Task: estimate the rVV10 result for Ge substituting for In in PtInF6 (C2/m) (1 in 4).
Answer: energy of substitution 0.61 eV

Q: What does HSE06 give for a (110)-oriented surface of Co$_4$ZnGa$_3$ intermetallic (P4/mmm, #123) (film thickness 4.0 Å) (remark: doubtful: it includes the strain energy of another functional's geometry)?
A: The γ$_{surf}$ is 0.63 J m-2.

Task: estimate the MACE-MPA-0+D3(BJ) (machine-learned potential) result for K$_3$Cl$_2$I (P-3m1, #164) (remark: without LO-TO splitting).
Answer: highest optical phonon frequency at Γ 181 cm-1

Task: estimate the optB88-vdW result for the point defect Ba$_{\mathrm{Rb}}$ in rubidium zirconium bromide (Rb$_2$ZrBr$_6$) (I4/m, #87) (1-in-8 replacement).
Answer: total spin magnetic moment of the cell 0.999 μB and largest atomic spin magnetic moment 0.182 μB